bare Ru(0001), reaction HfCp(NMe2)3 → C11H22HfN3* + H* (by C-H scission; HfCp(NMe2)3 = (cyclopentadienyl)tris(dimethylamido)hafnium) at a full inhibitor layer of benzenethiol (bound by PhSH → C6H5* + S* + ½ H2; 1.9 per nm²), 1.57 nm² cell by rev-vdW-DF2//r2SCAN+rVV10 (remark: not checked against measurements; the inhibitors move aside, over an unknown barrier) => energy of the transition state with respect to the separated reactants 1.32 eV, activation energy E_a referenced to the adsorbed state 2.13 eV, increase in TS energy caused by the inhibitor, relative to the uninhibited surface, each at its best site 3.66 eV
amorphous Si3N4 with 4.3 NH2 and 4.3 NH per nm², reaction [C6H4N3]* + Ru(tmm)(CO)3 → [C6H4N3]Ru(tmm)(CO)2* + CO (Ru(tmm)(CO)3 = tricarbonyl(trimethylenemethane)ruthenium) at a full inhibitor layer of benzotriazole (bound by benzotriazole + NH2* → C6H4N3* + NH3; 3.4 per nm²), 1.16 nm² cell by r2SCAN+rVV10 (remark: not checked against measurements; from a constrained structure, not a true saddle; its edge-sharing tetrahedra may be unusually reactive; one patch of a glass that a learned potential made; the slab has a lower form) => energy of the transition state with respect to the separated reactants 3.41 eV, activation energy E_a referenced to the adsorbed state 4.01 eV
amorphous WO3, OH coverage 4.1 nm⁻² (native WOx model), reaction O-H* + MoCl5 → O-MoCl4* + HCl at a full inhibitor layer of butylphosphonic acid (bound by BuPO3H2 + OH* → PC4H10O3* + H2O; 1.4 per nm²), less one molecule per cell,, 1.46 nm² supercell by optB88-vdW//r2SCAN+rVV10 (remark: not checked against measurements; one patch of a glass that a learned potential made) => energy of the transition state with respect to the separated reactants -0.48 eV, activation energy E_a referenced to the adsorbed state 0.54 eV, increase in TS energy caused by the inhibitor, relative to the uninhibited surface, each at its best site -0.10 eV, reaction energy to the adsorbed products, relative to the separated reactants -1.12 eV, overall energy change of reaction from isolated reactants to isolated products -0.73 eV
bare Mo(110) surface, reaction Ru(tmm)(CO)3 → Ru(tmm)(CO)2* + CO* (Ru(tmm)(CO)3 = tricarbonyl(trimethylenemethane)ruthenium) at a full inhibitor layer of butanethiol (bound by BuSH → C4H9S* + ½ H2; 5.9 per nm²), 1.54 nm² supercell by optB88-vdW//r2SCAN+rVV10 (remark: not checked against measurements; from a constrained structure, not a true saddle; the inhibitors move aside, over an unknown barrier) => energy of the transition state with respect to the separated reactants 3.45 eV, activation energy E_a referenced to the adsorbed state 3.93 eV, increase in TS energy caused by the inhibitor, relative to the uninhibited surface, each at its best site 7.95 eV
a-Al2O3 with a surface OH coverage of 7.2 per nm², reaction MoO2Br2 → MoO2Br* + Br*, 1.11 nm² supercell by r2SCAN+rVV10 (remark: this method missed its lab check on barriers; one patch of a glass that a learned potential made; other bonds change too; the slab has a lower form) => energy of the transition state with respect to the separated reactants -0.48 eV
bare W(110) surface, reaction Mo(NtBu)2(NMe2)2 → Mo(NtBu)(NMe2)2* + NtBu* (Mo(NtBu)2(NMe2)2 = bis(tert-butylimido)bis(dimethylamido)molybdenum) at a full inhibitor layer of trimethoxy(propyl)silane (bound by Si(nPr)(OMe)3 → SiC5H13O2* + CH2O* + ½ H2; 2.0 per nm²), less one molecule per cell,, 1.48 nm² supercell by rev-vdW-DF2//r2SCAN+rVV10 (remark: not checked against measurements; a higher saddle may lie on the way; the reference layer relaxed to a lower form) => energy of the transition state with respect to the separated reactants 0.35 eV, activation energy E_a referenced to the adsorbed state 1.70 eV, increase in TS energy caused by the inhibitor, relative to the uninhibited surface, each at its best site 4.80 eV
TiO2 in the amorphous state, reaction Ti-O + NH3 → Ti-NH2 + H-O of one molecule with one Ti-O bond, one representative site, d(Ti–O) = 1.82 Å, ∠Ti–O–Ti = 146°, attacked Ti bound to 5 O, leaving O to 2 Ti by r2SCAN+rVV10 (remark: barely checked against measurements; a learned potential made the glass; other bonds change too; probably about 0.2 eV too low, to judge by coupled cluster on molecules; the search is unsure in glasses with a metal; the attacked bond doesn't fully break) => E_TS (vs. free gas + empty glass) 2.11 eV, activation energy relative to the molecule's lowest-energy state next to the bond 1.10 eV
a-SiC:H with 42 at.% H (modeled as Si40C44H60), reaction Si-C + HF → Si-F + H-C of one molecule with one Si-C bond, single 1.9 Å bond chosen for low E_TS, 4 C around the attacked Si and 4 Si around the leaving C, whose other bonds make 84°, 104° and 136° with this one by r2SCAN+rVV10 (remark: barely checked against measurements; the glass is a bond-switching model; probably about 0.2 eV too low, to judge by coupled cluster on molecules) => E_TS (vs. free gas + empty glass) 0.54 eV, activation energy relative to the molecule's lowest-energy state next to the bond 1.04 eV
porous organosilicate glass (SiCOH) with a CH3:Si ratio of 2:3 (Si27C18O45H54 model), reaction Si-O + NH3 → Si-NH2 + H-O of one molecule with one Si-O bond, one site picked for a low-lying TS, d(Si–O) = 1.64 Å, ∠Si–O–Si = 131°, attacked Si bound to 3 O + 1 C, leaving O to 2 Si by r2SCAN+rVV10 (remark: barely checked against measurements; the glass is a bond-switching model; probably about 0.2 eV too low, to judge by coupled cluster on molecules) => E_TS (vs. free gas + empty glass) 0.96 eV, activation energy relative to the molecule's lowest-energy state next to the bond 1.32 eV
bare Cu(111) surface, reaction [I]* + HfCl4 → Cl* + [I]HfCl3 at a full inhibitor layer of iodoethane (bound by EtI → C2H5* + I*; 2.7 per nm²), 1.48 nm² supercell by r2SCAN+rVV10 (remark: not checked against measurements; from a constrained structure, not a true saddle; the products lie above the transition state; the top may be a constrained point on the way into the layer) => energy of the transition state with respect to the separated reactants -0.28 eV
Cu native-oxide surrogate, Cu2O(100) with 5.6 bridging OH per square nanometer, reaction [C2H5O]* + Ru(tmm)(CO)3 → [C2H5O]Ru(tmm)(CO)2* + CO (Ru(tmm)(CO)3 = tricarbonyl(trimethylenemethane)ruthenium) at a full inhibitor layer of ethanol (bound by EtOH + OH* → C2H5O* + H2O; 5.6 per nm²), less one molecule per cell,, 1.43 nm² supercell by rev-vdW-DF2//r2SCAN+rVV10 (remark: not checked against measurements; a higher saddle may lie on the way; a surface atom is drawn up, over an unknown barrier; an unconfirmed saddle) => energy of the transition state with respect to the separated reactants 2.45 eV, activation energy E_a referenced to the adsorbed state 3.00 eV
a-Si2N2O surface with 1.7 NH2 nm⁻², 3.4 OH nm⁻² and 3.4 NH nm⁻², reaction N-H* + SiHCl3 → N-SiHCl2* + HCl, 1.18 nm² supercell by rev-vdW-DF2//r2SCAN+rVV10 (remark: r2SCAN+rVV10 missed its lab check on barriers; its edge-sharing tetrahedra may be unusually reactive; one patch of a glass that a learned potential made; the slab has a lower form) => energy of the transition state with respect to the separated reactants 0.04 eV